Simulation summary

Within ωB97X-D3(BJ), gaseous B(CF3) (name: (trifluoromethyl)boron) is found to have a B-C internuclear distance of 1.655 Å.
gaseous [BEt3]2 was studied in PBE0-D3(BJ), where its d(B-C), centre to ligand equals 1.572 Å, its IAO net atomic charge on the central boron atom equals 0.36 e, its Bader charge of the central B atom equals 1.99 e and its spacing between the two central atoms equals 4.007 Å.
gaseous BMe3(OMe2) was studied in PBE0-D3(BJ), where its d(B-C), centre to ligand equals 1.599 Å, its d(B-O), centre to ligand equals 1.829 Å, its IAO net atomic charge on the central boron atom equals 0.29 e and its Bader charge of the central B atom equals 1.99 e.
gaseous B(vinyl)3 (name: trivinylborane) was studied in ωB97X-D3(BJ), where its B–C interatomic distance (central atom to ligand) equals 1.564 Å and its θ_C-B-C equals 120 deg.
Within PBE0-D3(BJ), gaseous [BMe2F]2 is found to have a d(B-C), centre to ligand of 1.560 Å, a d(B-F), centre to ligand of 1.345 Å, an IAO net atomic charge on the central boron atom of 0.63 e, a Bader charge of the central B atom of 2.17 e and a spacing between the two central atoms of 3.413 Å.
Within ωB97X-D3(BJ), gaseous BMeCl2⁻ (doublet, anion of: dichloro(methyl)borane) (remark: the ion is at best metastable) is found to have a B-C internuclear distance of 1.596 Å, a B–Cl interatomic distance (central atom to ligand) of 1.876 Å, a C-B-Cl bond angle of 113 deg and a θ_Cl-B-Cl of 111 deg.
the transition state of the gas-phase silylation B(CH3)3 + SiH4 → CH3B(CH3)SiH3 + CH4 (singlet path) was studied in ωB97X-D3(BJ), where its breaking B–C bond length equals 1.80 Å, its Mayer bond order for the B-C bond being cleaved equals 0.71, its breaking H–Si bond length equals 1.93 Å, its Mayer bond order for the H-Si bond being cleaved equals 0.27, its B-Si distance (forming bond) equals 2.09 Å and its Mayer bond order of the developing boron–silicon bond equals 0.70.
Within ωB97X-D3(BJ), gaseous BEt2Cl (name: chlorodiethylborane) is found to have a B–C interatomic distance (central atom to ligand) of 1.570 Å, a B-Cl internuclear distance of 1.775 Å, a θ_C-B-C of 124 deg, a minimum C-B-Cl angle of 117 deg and a largest C–B–Cl bond angle of 119 deg.
the product complex of the gas-phase ligand exchange Pt(MeCp)(CH3)3 + BH3 → PtH(MeCp)(CH3)2 + BH2CH3 (singlet) was studied in ωB97X-D3(BJ), where its r(B–C) for the bond made in the reaction equals 1.59 Å and its Mayer bond order of the new B–C bond made by the reaction equals 1.12.
gaseous B(nPr)Cl2 was studied in PBE0-D3(BJ), where its d(B-C), centre to ligand equals 1.555 Å, its d(B-Cl), centre to ligand equals 1.754 Å, its IAO net atomic charge on the central boron atom equals 0.24 e and its Bader charge of the central B atom equals 2.02 e.
Within PBE0-D3(BJ), gaseous BMe2(OSiH3) is found to have a d(B-C), centre to ligand of 1.568 Å, a d(B-O), centre to ligand of 1.368 Å, an IAO net atomic charge on the central boron atom of 0.51 e and a Bader charge of the central B atom of 2.14 e.